According to r2SCAN ΔSCF on r2SCAN+rVV10 geometries, a surface Co atom (bonded to 9 Co, and to O of the adsorbate; 0.1 Å above the adsorbate-free surface's top heavy atom; one of 2 alike) beside the adsorbed product of the step OH* → O* + H* (earlier: OH is adsorbed alone) on clean Co(0001) (coverage 1.19 per nm²) (remark: the product may have lower forms; about the mean of a spin-split line) has a Co 2p3/2 core-level shift with respect to the substrate line of 0.05 eV, a Co 2p3/2 BE shift from the substrate line (initial-state part only) of 0.02 eV and a final-state contribution to the Co 2p3/2 core-level shift relative to the substrate peak of 0.03 eV.